First-principles data

At the PBEsol level, CsCaH3 (Pm-3m) (+1% biaxial strain in the (111) plane) shows a theoretical bandgap of 2.81 eV.